Benchmark for marokite-type Mn3O4

### Bulk modulus
| source | value | notes |
|---|---|---|
| r2SCAN+U | 159 GPa | calculated |
| DFT-r2SCAN | 162 GPa | calculated |
| experiment | 166.6 GPa | marokite type, powder, isothermal, high-pressure phase, extrapolated to zero pressure, K' assumed 4, diamond anvil cell XRD |